r²SCAN+D4 predicts that rhombohedral Sb₁₀Te₃ (R3̄m, No. 166) has a total magnetic moment per atom of 0.00 μB/atom. Boltzmann equation in the hybrid HSE06 gives tetragonal Ga₂SbP (I4̄2d, No. 122) an off-diagonal fraction κ_OD/κ_L at 300 K from phonon Boltzmann transport at the HSE06 level of 0.00 %, a max/min LTC anisotropy at 300 K (DFT-HSE06 + BTE) of 1.11, a κ_L along the lowest-κ direction at 300 K (HSE06, BTE) of 25.78 W/(m·K), a mean phonon Γ/ω (HSE06, 300 K) of 0.5 % and an orientationally averaged κ_ph at T = 300 K from the BTE with HSE06 force constants of 27.73 W/(m·K). r2SCAN predicts that monoclinic Na₂MgGeO₄ (Pc, No. 7) has a theoretical density of 3.23 g/cm^3, an E_compound − E_competing phases of -4 meV per atom and a cohesive energy E_c of 4.59 eV/atom. r2SCAN predicts that orthorhombic Sc₂HfSe₄ (Cmmm, No. 65) has a ρ(300 K) of 62.1 μΩ-cm. rev-vdW-DF2 predicts that chalcopyrite-type CuPN₂ has a total magnetic moment per atom of 0.00 μB/atom. r²SCAN+rVV10 predicts that cubic LaRhSi (P2₁3, No. 198) has a shear modulus of elasticity of 20 GPa and an elastic modulus of 57 GPa. r2SCAN predicts that monoclinic strontium chromate has a shear modulus of elasticity of 29 GPa and an elastic modulus of 74 GPa. r²SCAN+rVV10 gives orthorhombic CdC₆O₂N₁₀H₈ (Fdd2, No. 43) a total magnetic moment per atom of 0.00 μB/atom. HSE06+D3 predicts that orthorhombic Li₂SiOS₂ (Cmc2₁, No. 36) has a formation energy per atom of -1.72 eV/atom. Boltzmann equation in the hybrid HSE06, with Ga's mass set to 114.8 gives GaAl2P3 (Imm2) (temperature: 300, grain: 20, mass of: Ga, mass: 114.8) a HSE06 mean phonon thermal conductivity κ_ph from the Boltzmann transport equation for 20 nm grains at 300 K with the mass of one atomic species altered of 5.16 W/(m·K). r2SCAN predicts that double perovskite Ca₂FeOsO₆ (P2₁/c, No. 14) has a shear modulus of elasticity of 82 GPa and an elastic modulus of 214 GPa. r2SCAN gives a (001) slab of orthorhombic Ca₃Sn₅ (Cmcm, No. 63) an E_surf of 0.59 J/m2. r2SCAN predicts that orthorhombic Hf₄CuSi₃ (Pmm2, No. 25) has a total magnetic moment per atom of 0.00 μB/atom. r²SCAN+D4 gives trigonal GeAs₄Te₇ (P3̄m1, No. 164) a V/N of 28.0 Å³/atom. isotropic Eliashberg theory in PBEsol predicts that anti-CdI2-type dititanium oxide (P3̄m1, No. 164) has an isotropic Eliashberg T_c of 0.0 K. Meep, on r²SCAN+U with the gap of HSE06 gives rhombohedral Mg₂MnWO₆ (R3, No. 146) a wire-grid polarizer extinction ratio at 248 nm of 8.3 dB and a wire-grid polarizer transmittance at 248 nm of 74 %.